Calculated properties

| Compound | Space group | Theory | Remark | Pugh's ductility index (B/G) | P-wave velocity VP [km s⁻¹] | Sound velocity vT (shear mode) [km s⁻¹] | Mean acoustic wave velocity [km s⁻¹] | Debye temperature TD [K] | Minimum lattice thermal conductivity [W/(m K)] |
|---|---|---|---|---|---|---|---|---|---|
| MgSn3Te4 | P4/mmm | r2SCAN+rVV10 | metallic, and in good metals electrons carry most of the heat | 1.58 | 3.79 | 2.22 | 2.46 | 235 | 0.47 |